DFT results

At the PET-OMAD-S (machine-learned potential) level, Nb2Cr2CN [P4mm] ((001) plane strained biaxially by -2.25%) shows a strain energy of 22.57 meV atom⁻¹ and an avg. in-plane stress (+ = tension) of -15.44 GPa. At the PET-MAD-S 1.6 (machine-learned potential) level, Ta3NbO10 [Pm] (-0.8% biaxial strain in the (001) plane) shows a strain energy of 1.811 meV atom⁻¹ and an avg. in-plane stress (+ = tension) of -2.178 GPa. At the PET-MAD-S 1.6 (machine-learned potential) level, HfV4C3 [P6_3/mmc] (-2% [0001] uniaxial strain) shows a strain energy of 4.681 meV atom⁻¹ and a uniaxial stress (tension positive) of -6.703 GPa. At the SevenNet-0 (machine-learned potential) level, ordered Sc0.5In0.5N [R-3m] (-0.75% [0001] uniaxial strain) shows a strain energy of 0.513 meV atom⁻¹ and a uniaxial stress (tension positive) of -1.793 GPa. According to MACE-MPA-0 (machine-learned potential), Ba4Zr3SnO12 [P4/mmm] ((001) plane strained biaxially by -2%) has a strain energy of 12.36 meV atom⁻¹ and an avg. in-plane stress (+ = tension) of -6.784 GPa. At the RPBE level, zinc-blende GaSb [F-43m] (-4.5% biaxial strain in the (111) plane) shows a strain energy of 44.18 meV atom⁻¹ and an avg. in-plane stress (+ = tension) of -5.370 GPa. At the rev-vdW-DF2 level, β-CdH2O2 (+1.5% [11-20] uniaxial strain) shows a strain energy of 0.485 meV atom⁻¹ and a uniaxial stress (tension positive) of 1.206 GPa. At the PET-MAD-S 1.6+D3(BJ) (machine-learned potential) level, a 2D form of gallium monotelluride (uniaxial strain of +3% in the sheet plane, transverse to the shortest primitive vector, no Poisson relaxation) shows a strain energy of 5.919 meV atom⁻¹ and a uniaxial stress as force per unit width (positive for tension) of 1.736 N/m. At the GFN1-xTB (tight binding) level, h-BN [P63/mmc] (+2% uniaxial strain along [1-100]) shows a strain energy of 8.647 meV atom⁻¹ and a uniaxial stress (tension positive) of 14.96 GPa. At the PET-OMAD-S (machine-learned potential) level, BaSr2Ge3O9 [P4/mmm] (+4.5% biaxial strain parallel to (110), zero out-of-plane strain) shows a strain energy of 54.03 meV atom⁻¹ and an avg. in-plane stress (+ = tension) of 15.03 GPa. According to PET-MAD-S 1.6 (machine-learned potential), a 2D form of ZrSnS2Se2 (in-plane εxx = εyy = -1%) has a strain energy of 2.153 meV atom⁻¹ and an average in-plane stress (tensile positive) of -0.853 N/m. At the PBE+D3(BJ) level, ZrPtS4 [P2/m] (-2% biaxial strain in the (100) plane) shows a strain energy of 7.724 meV atom⁻¹ and an avg. in-plane stress (+ = tension) of -3.038 GPa. At the MACE-MPA-0 (machine-learned potential) level, cadmium metasilicate [C2/m] ((100) plane strained biaxially by -3%) shows a strain energy of 17.16 meV atom⁻¹ and an avg. in-plane stress (+ = tension) of -6.873 GPa. At the CHGNet 0.3.0+D3(BJ) (machine-learned potential) level, Cs4HFBr2 [Cmmm] ((010) plane strained biaxially by -1.2%) shows a strain energy of 0.850 meV atom⁻¹ and an avg. in-plane stress (+ = tension) of -0.348 GPa. At the PET-OMAD-S (machine-learned potential) level, W2MoSi6 [C222] ((001) plane strained biaxially by +0.5%) shows a strain energy of 0.765 meV atom⁻¹ and an avg. in-plane stress (+ = tension) of 1.833 GPa. According to DFT-PBE, ordered Cd0.8Hg0.2Se0.4Te0.6 [Imm2] (+1% biaxial strain parallel to (100), zero out-of-plane strain) has a strain energy of 1.796 meV atom⁻¹ and an avg. in-plane stress (+ = tension) of 0.814 GPa. According to MACE-MPA-0 (machine-learned potential), Sn2CGe [P63mc] (-1% biaxial strain in the (0001) plane) has a strain energy of 1.308 meV atom⁻¹ and an avg. in-plane stress (+ = tension) of -0.944 GPa. At the DFT-PBE level, barium disulfide [C2/c] (+2.25% [100]/[010] shear strain) shows a strain energy of 0.547 meV atom⁻¹ and a shear component of the stress tensor of 0.267 GPa. At the PET-OMAD-S (machine-learned potential) level, Sc2AlN3 [Immm] (+4.5% shear strain between [001] and [100]) shows a strain energy of 8.751 meV atom⁻¹ and a shear component of the stress tensor of 6.074 GPa. At the DFT-r2SCAN level, ordered Mg0.25Zn0.75Te [Amm2] ((001) plane strained biaxially by +1.5%) shows a strain energy of 2.295 meV atom⁻¹ and an avg. in-plane stress (+ = tension) of 0.824 GPa. At the MACE-MPA-0 (machine-learned potential) level, Cd7S5Se2 [R3m] ((0001) plane strained biaxially by -3%) shows a strain energy of 12.80 meV atom⁻¹ and an avg. in-plane stress (+ = tension) of -2.554 GPa. According to DFT-PBE, RbKSn2O3 [R-3m] ((0001) plane strained biaxially by -1%) has a strain energy of 1.394 meV atom⁻¹ and an avg. in-plane stress (+ = tension) of -0.952 GPa. According to SevenNet-l3i5 (machine-learned potential), HfTaAl3C4 [P-6m2] (+1.6% uniaxial strain along [1-100], other dimensions held) has a strain energy of 3.230 meV atom⁻¹ and a uniaxial stress (tension positive) of 5.567 GPa. According to DFT-r2SCAN, aluminum orthotantalate [I-4m2] (-3% biaxial strain parallel to (001), zero out-of-plane strain) has a strain energy of 39.53 meV atom⁻¹ and an avg. in-plane stress (+ = tension) of -18.90 GPa.